DFT results

- 2D heterostructure AlOCl/GaSe: r2SCAN+rVV10 with HSE06 band edges E_c(AlOCl) - E_c(GaSe) 1.95 eV